{"compound": "orthorhombic CeTe₃", "space_group": "Cmcm", "method": "PBE+D3(BJ)", "maximum local spin moment [μB]": 0.669}
{"compound": "VF2", "space_group": "P42/mnm", "method": "PW91", "maximum local spin moment [μB]": 2.595}